First-principles data

We ran r2SCAN+rVV10 on an inhibitor layer of butylphosphonic acid (bound by BuPO3H2 + OH* → PC4H10O3* + H2O) on amorphous HfO2 surface with an OH density of 6.7 nm⁻² (in-plane cell area 1.19 nm², areal density of 0.8 molecules/nm²) (remark: one patch of a glass that a learned potential made; sensitive to the site; some protons have moved) and found that its highest occupied level of the slab (relative to vacuum) is -5.68 eV and its lowest unoccupied level of the slab (relative to vacuum) is -1.39 eV.
When the reaction PH2(tBu) → C4H10P* + H* (by P-H scission, with the H going to the surface's O, opening one of the surface's Si-O bonds; PH2(tBu) = (tert-butyl)phosphine) on methylated amorphous SiO2 (a model of SiOCH), with 2.8 Si-CH3 and 1.4 OH per nm² (1.45 nm² cell) is calculated with rev-vdW-DF2//r2SCAN+rVV10 (remark: not checked against measurements; one patch of a glass that a learned potential made; the slab may have a lower form), the reaction energy (from the separated reactants to the adsorbed products) is 1.49 eV.
We ran PBEsol + Boltzmann transport with a constant mean free path on Li2PdSb (space group F-43m, no. 216) (r2SCAN-relaxed structure) (remark: not checked against measurements) and found that its transverse orbital magnetoresistance Δρ/ρ (averaged over three axes, with field times mean free path at 100 T nm) is 0.54 %, its transverse orbital magnetoresistance Δρ/ρ (averaged over three axes, with field times mean free path at 1000 T nm) is 19 %, its longitudinal orbital magnetoresistance Δρ/ρ (averaged over three axes, with field times mean free path at 100 T nm) is 0.50 % and its longitudinal orbital magnetoresistance Δρ/ρ (averaged over three axes, with field times mean free path at 1000 T nm) is 16 %.
When N in an interstitial position (N_i) in AlZr (space group Cmcm, no. 63) is calculated with RPBE + defect scattering theory (remark: not checked against measurements), the residual resistivity in the dilute limit (averaged over directions) is 15.2 μΩ cm per at.%.
We ran r²SCAN on a Zn atom (with a share of the trapped electrons; neighbours O at 1.98, 2.03 and 2.03 Å; nearest metal Zn at 2.52 Å; 1.76 Å from the defect) at an O vacancy (charge 0; the missing O was bonded to 4 Zn; nearest metals Zn at 1.5 Å, Zn at 1.8 Å, Zn at 1.9 Å, Zn at 3.2 Å and Zn at 3.3 Å) in amorphous In-Ga-Zn oxide (In:Ga:Zn = 1:1:4) (remark: a learned potential made the glass) and found that its gain of s electrons in the atom's sphere (relative to the same atom without the defect) is 0.05.
We ran r2SCAN on r2SCAN+rVV10 geometries on a C atom (in C6H7; bonded to 3 C, and to Si of the surface) of reacted Pt(MeCp)Me3 (split into C8H13Pt (on Si) and CH3 (on Si)) on clean Si(100)-p(2×2) with buckled dimers (areal coverage of 0.85 per square nanometer) (remark: other products may be lower) and found that its Bader charge of C (ground state) is -0.48 e, its Bader charge of C (with the core hole, counting its charge) is -1.35 e and its adsorbate's gain of Bader electrons with the core hole (which overstates the charge transfer) is 0.31.
When the aqueous cleavage of the Si-C bond of Si(OH)F2-CH3 (a cluster model of a low-k organosilicate) by OH⁻ (3 further explicit waters, etchant at 1 mol/L, associative path) is calculated with PBE0-D3(BJ)/SMD//B3LYP-D4 (remark: this method missed its lab check; the change with temperature is unreliable), the log10 of the Eyring rate per bond in s⁻¹ (80 °C, 1 mol/L of etchant) is -8.6.
When the reaction In(acac)* + F* + Hacac(g) → In(acac)2* + HF(g) at a top In atom (originally bonded to 3 O and 3 F) on F-terminated bixbyite In2O3(111) (3.4 F nm⁻²) (1.78 nm² surface cell) is calculated with HSE06-D3(BJ)//r2SCAN+rVV10 (remark: not checked against measurements; a state may be metastable), the reaction energy of the ligand's uptake is 0.09 eV.
When a Zn atom (bonded to 4 O; 3.79 Å from the defect) at an O vacancy (charge 0; the missing O was bonded to 1 Ga and 3 Zn; nearest metals Zn at 1.4 Å, Zn at 1.6 Å, Zn at 2.0 Å, Ga at 2.5 Å and Zn at 2.9 Å) in amorphous mixed oxide of indium, gallium and zinc in the atomic proportions 1:3:6 is calculated with HSE06 on r2SCAN geometries (remark: such values missed their lab check; a learned potential made the glass), the quadrupole coupling C_Q of ⁶⁷Zn is 38.5 MHz.
When the gas-phase ion-pair formation e⁻ + AlH(tBu) → AlH⁻ + tBu⁺ + e⁻ is calculated with B2GP-PLYP-D3(BJ)//ωB97X-D3(BJ) (remark: not checked against measurements), the thermochemical threshold energy at 0 K is 8.03 eV.
When C15 NaPt2 (space group Fd-3m) (r2SCAN structure) is calculated with HSE06, the product ρλ of resistivity and mean free path (constant mean free path) is 13.1 ×10⁻¹⁶ Ω m².
When thermal ALD of RuAl on Al-terminated RuAl(100) from Ru(dmbd)(CO)3, then Al(CH3CH(CH2)CH3)3 (doses: 10 Pa for 2 s then 100 Pa for 10 s, with 5 s purges, dmbd: 2,3-dimethylbutadiene) is calculated with a mean-field microkinetic model on r2SCAN+rVV10//rev-vdW-DF2 (worse than guessing on published processes) (remark: this model missed its lab check; growth from the precursor alone may be false; the model has no sink for the precursor's carbon, so any that stays limits growth; no growth of RuAl, with solid C favoured; that may be false, as this functional puts deposition too far uphill; the co-reactant alone keeps depositing its own metal), the net Al growth per cycle (100 °C) is 0.00 atoms/nm² and the net Ru growth per cycle (100 °C) is 0.00 atoms/nm².
When *Al(C2H5)3 decomposition to *Al(C2H5)2 + *C2H5 over the Al-terminated (001) facet of θ-phase CuAl2 with acetylacetonate (acac) preadsorbed at 2.2 nm⁻² (1.83 nm² cell, acac: acetylacetonate) is calculated with harmonic transition-state theory on optB88-vdW//rev-vdW-DF2 (remark: the same calculation in rev-vdW-DF2 missed its lab check on clean surfaces' barriers; the layer has a lower arrangement that the search missed; the surface itself rearranges; the layer rearranges into a higher form than its reference, and a lower one may exist; only an estimate, as no saddle converged; may be too fast, as any rise to the separated fragments isn't counted), the log10 of the reaction probability per collision from the gas (300 °C, if the layer doesn't block it) is -2.8.
We ran ωB97M-V//ωB97X-D3(BJ) (ωB97X-V for some structures) on an intermediate in the gas-phase ligand metathesis MoOF4 + Al(CH3)3 → MoO(CH3)F3 + Al(CH3)2F (in the singlet state, with the new bonds and those yet to be cleaved) (remark: not checked against measurements) and found that its enthalpy at 298 K relative to the separated reactants is -67.3 kJ/mol.
When the negative-ion formation pathway Ru(OH) + e⁻ → OH⁻ + Ru in the gas phase is calculated with r2SCAN-D4//ωB97X-D3(BJ) (remark: not checked against measurements; an atom's spin-orbit lowering may be too small), the thermochemical threshold energy at 0 K is 1.74 eV.
We ran optB88-vdW on rev-vdW-DF2 geometries on an ordered monolayer of the alkene C12H7F17 (Ge-H* + R-CH=CH2 → Ge-CH2CH2R*, R = 1H,1H,2H,2H-perfluorodecyl) on H-terminated Ge(100)-(2×1) (one H per dimer atom) (Γ = 3.13 molecules nm⁻², 2/cell) (remark: this kind of calculation missed its lab check; such changes were mostly too negative) and found that its change in work function on coating (the step in the vacuum level, with no band bending) is 0.49 eV.
When the gas-phase dissociative electron attachment e⁻ + MoCpMe(CO)3 → MoCp(CO)3 + CH3⁻ is calculated with ωB97M-V//ωB97X-D3(BJ) (remark: not checked against measurements), the thermochemical threshold energy at 0 K is 1.88 eV.
When the reaction C (adatom) + Ge (top layer) → C (top layer) + Ge (adatom) (an adatom's exchange into the top layer) on clean Ge(001)-2×1 (2.56 nm² cell) is calculated with transition-state theory on HSE06-D3(BJ)//r2SCAN+rVV10 (remark: not checked against measurements; its electronic state is in doubt), the log10 of the rate constant of crossing the barrier in s⁻¹ (from an intermediate, 300 °C) is 10.3, the log10 of the rate constant of crossing the barrier in s⁻¹ (from an intermediate, 400 °C) is 10.7 and the log10 of the rate constant of crossing the barrier in s⁻¹ (from an intermediate, 500 °C) is 11.0.
When an O atom (bonded to 2 In and 1 Ga; to 3 In and 1 Ga without the defect; 1.90 Å from the defect) at an O vacancy (charge +2; the missing O was bonded to 2 In and 1 Ga; nearest metals In at 2.5 Å, In at 2.6 Å, Ga at 2.9 Å, Ga at 3.1 Å and In at 3.5 Å) in a-InGaO (In:Ga = 3:1) is calculated with r²SCAN (remark: such values missed their lab check; a learned potential made the glass), the quadrupole coupling C_Q of ¹⁷O is 3.92 MHz and the field-gradient asymmetry η is 0.44.
We ran B2GP-PLYP-D3(BJ)//ωB97X-D3(BJ) on gaseous GaMe(AsH3) (name: (arsine)(methyl)gallium) (remark: not checked against measurements) and found that its vertical ionization energy is 7.40 eV and its adiabatic ionization energy is 6.97 eV.
We ran PBE0-D3(BJ)//ωB97X-D3(BJ) on the gas-phase dissociative ionization e⁻ + GeF(OH) → GeF + OH⁺ + 2 e⁻ (remark: not checked against measurements) and found that its thermochemical threshold energy at 0 K is 17.45 eV.
When gaseous Ni(O)H (name: hydridooxonickel) is calculated with binary-encounter-Bethe (BEB) theory on Hartree-Fock orbitals with an ωB97M-V threshold (remark: not checked against measurements; Hartree-Fock's electronic state may differ from DFT's; a ground state's spin is unsure), the total electron-impact ionization cross section at 12 eV is 0.0757 Å², the total electron-impact ionization cross section at 15 eV is 0.539 Å², the total electron-impact ionization cross section at 20 eV is 1.44 Å², the total electron-impact ionization cross section at 30 eV is 2.81 Å², the total electron-impact ionization cross section at 50 eV is 4.08 Å² and the total electron-impact ionization cross section at 70 eV is 4.50 Å².
We ran ωB97M-V//ωB97X-D3(BJ) on the gas-phase dissociative ionization e⁻ + AsOF2 → AsF2 + O⁺ + 2 e⁻ (remark: not checked against measurements) and found that its thermochemical threshold energy at 0 K is 17.11 eV.
We ran ωB97M-V//PBE0-D3(BJ) on the gas-phase reaction Y(NH2)3 → Y(NH2)2 + NH2 (remark: not checked against measurements) and found that its bond dissociation enthalpy at 298 K is 414.5 kJ/mol, its Gibbs energy of reaction at 298 K and 1 bar is 366 kJ/mol, its Gibbs energy of reaction at 500 K and 1 bar is 332 kJ/mol and its Gibbs energy of reaction at 700 K and 1 bar is 299 kJ/mol.
We ran r²SCAN on a regular silicon-silicon bond near the interface of SiO2 with (110) silicon (structural model 2) (1.9 Å into the Si from interface 2, at a site bonded to 1 O + 3 Si, Fermi level at the VBM of Si) (remark: one site in one model; not checked against measurements) and found that its formation energy from the neutral site as built (charge 0) is 0.00 eV.
We ran ωB97X-D3(BJ) on gaseous ReBr2 (name: rhenium dibromide) and found that its zero-point energy is 0.038 eV.
We ran r2SCAN-D4//PBE0-D3(BJ) on the gas-phase reaction PH2Me → PH2 + Me and found that its bond dissociation enthalpy at 298 K is 274.9 kJ/mol.
When a C-for-Y substitution (C_Y) in cubic yttria (Wyckoff 24d, CN = 6 (O), d_avg = 2.28 Å, μi = μi(elemental phase)) is calculated with r2SCAN with HSE06 band edges (remark: not checked against measurements), the formation energy with Fermi level in mid gap is 9.12 eV and the most stable charge with Fermi level in mid gap is 1 e.
When N on O's site in amorphous Ga-Zn oxide (Ga:Zn = 2:1) (at an O site originally bonded to Ga at 1.89 Å, Ga at 1.93 Å, Ga at 1.96 Å) is calculated with r²SCAN (remark: a learned potential made the glass; not checked against measurements, and a related check on crystals missed; one site in one model; includes a lasting rearrangement of the glass), the reaction energy of filling the O vacancy (negative if favourable) (from ½N2, charge 0 when empty and -1 when filled, Fermi level at the conduction band minimum) is -1.02 eV and the reaction energy of filling the O vacancy (negative if favourable) (from ½N2, charge +2 when empty and -1 when filled, Fermi level at the conduction band minimum) is -0.19 eV.
When an In atom (bonded to 6 O; to 7 O without the defect; 2.39 Å from the defect) at an O vacancy (charge +2; the missing O was bonded to 3 In and 1 Ga; nearest metals In at 2.1 Å, Ga at 2.1 Å, In at 2.4 Å, In at 2.7 Å and Ga at 3.1 Å) in a-InGaO (In:Ga = 2:1) is calculated with r²SCAN (remark: not checked against measurements; a learned potential made the glass; without the cell's charged background, about 0.2 eV higher per unit of positive charge; with the core hole its sign may differ), the initial-state In 1s binding-energy shift (relative to its element's mean in the defect-free film) is -0.15 eV and the initial-state In 1s binding-energy shift (relative to the same atom without the defect) is -0.17 eV.
We ran r²SCAN on a Ga atom (bonded to 4 O at 1.82 to 1.90 Å) in amorphous In-Ga-Zn oxide (In:Ga:Zn = 2:1:3) (defect-free, quenched sample 2) (remark: such values missed their lab check; a learned potential made the glass) and found that its quadrupole coupling C_Q of ⁷¹Ga is 18.5 MHz and its field-gradient asymmetry η is 0.38.
When P on Si's site next to interstitial C in 4H-SiC (space group P63mc) (4H polytype, charge 0, spin 1/2, on the hexagonal site of Si, about Cs symmetry, nucleus: P with 4 C at 1.67 to 1.82 Å, part of the defect, 1.67 Å from the atom with the most spin) is calculated with HSE06, the net spin on the atom (in its Voronoi cell) is 0.037 electrons, the net s spin on the atom (in its PAW sphere) is -0.003 electrons, the net p spin on the atom (in its PAW sphere) is -0.009 electrons and the net d spin on the atom (in its PAW sphere) is 0.035 electrons.